transition-state theory on ωB97M-V//r2SCAN+rVV10 gives the ligand transfer F* + HBr → Br* + HF, which hands Br to a top Si atom (originally bonded to 3 O and 1 F) on low-cristobalite SiO2(101) with 4.9 F per nm² (1.63 nm² cell) (remark: r2SCAN+rVV10 missed its lab check on barriers) a log10 of the reaction rate per free site (s⁻¹) from the gas at 1 Torr and 150 °C of -18.1, a log10 of the reaction rate per free site (s⁻¹) from the gas at 1 Torr and 250 °C of -14.1, a log10 of the reaction rate per free site (s⁻¹) from the gas at 1 Torr and 350 °C of -11.4, a log10(k/s⁻¹) from the adsorbed state at 150 °C of -11.5, a log10(k/s⁻¹) from the adsorbed state at 250 °C of -7.2 and a log10(k/s⁻¹) from the adsorbed state at 350 °C of -4.2.

transition-state theory on rev-vdW-DF2//r2SCAN+rVV10 predicts that the etch step (*Ge)GeHF2 + H2O(g) → *GeH + GeHF2(OH)(g) (H2O breaking the last Ge-Ge back bond) on Ge(111), with one H on each top Ge atom (1.25 nm² cell) (remark: r2SCAN+rVV10 missed its lab check on barriers) has a log10 of the reaction rate per free site in s⁻¹ from the gas phase at 1 Torr and 25 °C of -20.6, a log10 of the reaction rate per free site in s⁻¹ from the gas phase at 1 Torr and 250 °C of -10.6, a log10 of the reaction rate per free site in s⁻¹ from the gas phase at 1 Torr and 600 °C of -5.0, a log10(k/s⁻¹) for barrier crossing from the adsorbed state at 25 °C of -14.9 and a log10(k/s⁻¹) for barrier crossing from the adsorbed state at 250 °C of -3.5.